Calculated properties

With r2SCAN+DMFT at 600 K with a fixed double counting, paramagnetic, we obtain for orthorhombic BaLaNb2O7 (Imma, #74) (double counting: fixed, bands: r2scan, kelvin: 600) a paramagnetic DMFT band gap of 0.0 eV, a largest long-time local moment (z component, paramagnetic DMFT) of 0.39 μB and a max. local √⟨m_z²⟩ (DMFT) of 1.41 μB. Calculations on hexagonal FeOs4AlB2 (P-6m2, #187) (double counting: fixed, kelvin: 600) with r2SCAN+DMFT at 600 K with a fixed double counting, paramagnetic yield a paramagnetic DMFT band gap of 0.0 eV and a max. local √⟨m_z²⟩ (DMFT) of 2.14 μB. Calculations on cubic Cu2Co2Pd12S7 (P-43m, #215) (double counting: fixed, bands: pbesol, kelvin: 600) with PBEsol+DMFT at 600 K with a fixed double counting, paramagnetic yield a paramagnetic DMFT band gap of 0.0 eV, a DMFT mass enhancement of 2.82, a Sommerfeld parameter γ per f.u. in dynamical mean-field theory (DMFT) of 78.1 mJ/(mol K²), a largest long-time local moment (z component, paramagnetic DMFT) of 1.46 μB and a max. local √⟨m_z²⟩ (DMFT) of 1.84 μB. Calculations on rhombohedral V2Mn2C3 (R-3m, #166) (double counting: fixed, bands: r2scan, kelvin: 600) with r2SCAN+DMFT at 600 K with a fixed double counting, paramagnetic yield a paramagnetic DMFT band gap of 0.0 eV, a largest long-time local moment (z component, paramagnetic DMFT) of 1.07 μB and a max. local √⟨m_z²⟩ (DMFT) of 2.22 μB.